Computed values

With HSE06, we obtain for wurtzite-type Al0.67Sc0.33N containing 8.33 at.% substitutional arsenic on an anion basis (zero stress, one Al32Sc16N44As4 special quasirandom structure (SQS)) (remark: the same calculation in r2SCAN+rVV10 missed its lab check) a thickness-mode electromechanical coupling coefficient kt² of 8.4 %. Calculations on the reaction TiCpCl3* → TiCl3* + (Cp)* on Si-terminated C54-TiSi2(111) precovered with 17.6 Ti per nm² (1.36 nm² surface supercell) with harmonic transition-state theory on rev-vdW-DF2 (remark: this method missed its lab check on clean surfaces' barriers; DFT didn't follow the whole path; may be too fast, as any rise to the separated fragments isn't counted) yield a log10 γ at 300 °C, γ = reaction probability per gas-surface collision of 0.0. With r²SCAN+rVV10, we obtain for Y-doped polar orthorhombic HfO2 (Pca2₁) with Y on 6.25% of cation sites and charge-compensating vacancies on 1.56% of O sites (epitaxially strained to the (001) plane of the polar phase at -3% biaxial strain, in its own lowest-energy orientation, single Hf30Y2O63 SQS) (remark: not checked against measurements) a shortest axis of the pseudocubic unit cell of 4.883 Å, an intermediate edge length of the pseudocubic cell of 5.087 Å and a pseudocubic long-axis length of 5.305 Å. With ωB97M-V//r²SCAN+rVV10, we obtain for the reaction La* + 3 F* + 2 CH3CN(g) → La vacancy + LaF3(CH3CN)2(g) at a top La atom (originally bonded to 9 F) on LaF3(0001) (surface unit cell of 1.33 nm²) (remark: not checked against measurements) an energy change of the overall reaction per etched atom of 4.88 eV.